DFT results

According to GGA-PBE, tetragonal Cu2AlN2I(1 0 0) surface (space group I-4m2) (film 5.7 angstroms in thickness) has a ⟨dNN⟩ of 2.079 Å, a vertical distance between the film's topmost and bottommost nuclei of 4.062 Å and a shortest interatomic distance of 1.894 Å.
At the GGA-PBE level, tetragonal Mg3ZnO4(1 1 0) surface (space group P4/mmm) (film 4.3 angstroms in thickness) shows a ⟨dNN⟩ of 2.119 Å, a vertical distance between the film's topmost and bottommost nuclei of 2.301 Å and a shortest interatomic distance of 2.113 Å.
At the GGA-PBEsol level, α-copper indium selenide(1 1 0) surface (film 4.1 angstroms in thickness) shows a ⟨dNN⟩ of 2.420 Å, a vertical distance between the film's topmost and bottommost nuclei of 2.693 Å and a shortest interatomic distance of 2.318 Å.
At the GGA-PBEsol level, a thin film exposing the (110) face of HfRu (thickness ≈ 9 Å, Ti substituted for the outermost Hf) shows a ⟨dNN⟩ of 2.619 Å, a thickness excluding van der Waals radii of 6.514 Å and a separation between a replacement atom and the closest atom in the rest of the thin film of 2.628 Å.